Within LDA, monoclinic (P21/c) ZrO2 with Ga on 3.12% of the cation sites and V on 3.12% of the cation sites (stress-free, one quasi-random Zr30GaVO64 cell) (remark: not checked against measurements) is found to have an energy above the polar orthorhombic phase (Pca2_1) of -36.3 meV per formula unit.